Simulation summary

Q: What does r²SCAN+rVV10 give for BiPdTe (Pmn21)?
A: The interband ε2 averaged over 800–2500 nm is 29.

Task: estimate the DFT-r2SCAN result for ZnIn₄Ga (I422, No. 97).
Answer: interband ε2 averaged over 800–2500 nm 94

Task: estimate the DFT-r2SCAN result for RhRuTe₄ (P2₁/c, No. 14).
Answer: Rh 4d orbital occupancy per atom 8.3, EF-referenced center of mass of the occupied Rh 4d partial DOS -3.26 eV, Ru 4d orbital occupancy per atom 7.5, EF-referenced center of mass of the occupied Ru 4d partial DOS -2.76 eV, Te 5s orbital occupancy per atom 1.8 and EF-referenced center of mass of the occupied Te 5s partial DOS -12.51 eV

Task: estimate the DFT-r2SCAN result for Cu₄Au₄Zn₃ (Immm, No. 71).
Answer: optical reflectivity R at 450 nm 52 %, optical reflectivity R at 550 nm 76 %, optical reflectivity R at 633 nm 86 % and optical reflectivity R at 650 nm 87 %